amorphous phase of InGaZnO4 (270 K/ps quench), In atom (neighbours O at 2.06, 2.10, 2.12, 2.14 and 2.21 Å; nearest metal Ga at 3.08 Å; 5.08 Å from the defect) at an O vacancy (charge +1; the missing O was bonded to 1 In, 1 Ga and 2 Zn; nearest metals Ga at 1.7 Å, In at 2.4 Å, Zn at 2.4 Å, Zn at 2.9 Å and Zn at 3.4 Å) by LAK on r²SCAN geometries (remark: a learned potential made the glass; the structure isn't a minimum in HSE06; this form is never the stable one in HSE06) → net s spin on the atom (in its PAW sphere) 0.002 electrons, net p spin on the atom (in its PAW sphere) 0.001 electrons, net d spin on the atom (in its PAW sphere) 0.001 electrons